First-principles data

## tetragonal hafnium(IV) silicate (I4_1/amd, tetragonal), vacancy-Ti pair (V_Si–Ti_Hf), charge -1, spin 1/2, about C2v symmetry, nucleus: Si with 4 O at 1.62 to 1.64 Å, 3.36 Å from the atom with the most spin, mean of 2 alike
HSE06 results
remark: the isotropic part lacks core polarization
²⁹Si HFC Axx (principal value of smallest magnitude): 0.51 MHz
²⁹Si A-tensor principal component of second-largest magnitude: -0.58 MHz
largest-magnitude principal component of A(²⁹Si): 0.62 MHz

## 4H-carborundum (P6_3mc, hexagonal), S-S pair (S_C–S_C), 4H polytype, charge +1, spin 1/2, on the hexagonal site of C and the quasi-cubic site of C, about Cs symmetry, nucleus: Si with 4 C at 1.88 to 1.89 Å, 2.71 Å from the atom with the most spin
HSE06 results
remark: the isotropic part lacks core polarization
²⁹Si HFC Axx (principal value of smallest magnitude): 3.10 MHz
²⁹Si A-tensor principal component of second-largest magnitude: 8.01 MHz
largest-magnitude principal component of A(²⁹Si): 8.02 MHz

## zinc-blende Si0.5Ge0.5 (F-43m, cubic), Co substituting for Si (Co_Si), an ordered alloy, charge -1, spin 1, about Cs symmetry, nucleus: Si with 4 Ge at 2.39 to 2.41 Å, 3.93 Å from the atom with the most spin, mean of 4 alike
HSE06 results
remark: the isotropic part lacks core polarization
²⁹Si HFC Axx (principal value of smallest magnitude): -8.17 MHz
²⁹Si A-tensor principal component of second-largest magnitude: -8.53 MHz
largest-magnitude principal component of A(²⁹Si): -11.5 MHz

## diamond cubic Si (Fd-3m), Au on Si's site next to Te on Si's site, charge +1, spin 1, about C3v symmetry, nucleus: Si with 4 Si at 2.34 to 2.36 Å, 5.79 Å from the atom with the most spin, mean of 3 alike
HSE06 results
remark: the ground state is unsure; the isotropic part lacks core polarization
²⁹Si HFC Axx (principal value of smallest magnitude): -4.26 MHz
²⁹Si A-tensor principal component of second-largest magnitude: -4.40 MHz
largest-magnitude principal component of A(²⁹Si): -8.80 MHz